Computed values

A sheet of In2TaNbP4Br4 was studied in DFT (PBEsol) (remark: doubtful: it includes the strain energy of another functional's geometry), where its mixing energy relative to isostructural InNbP2Br2 and InTaP2Br2 sheets equals -0.649 meV atom⁻¹. A neutral iodine monovacancy (V_I) (3-fold site) in orthorhombic strontium iodide [Pnma] (24-atom cell, Sr-rich) was studied in DFT (PBE), where its E_f equals 0.77 eV. A cobalt atom occupying a nickel lattice site (Co_Ni) in cubic Ni3Zr3Sb4 [I-43d] (1 in 12) was studied in DFT (r2SCAN), where its lattice parameter a equals 9.094 angstrom, its mean dopant-site bond length (CN = 8) equals 2.631 angstrom and its atomic volume change ΔΩ/Ω0 equals 0.053 %. The (100) facet of tetragonal TiCs2BrICl4 [I4mm] (3.7 Å film) was studied in DFT (LDA), where its calculated minimum direct band gap equals 1.608 eV.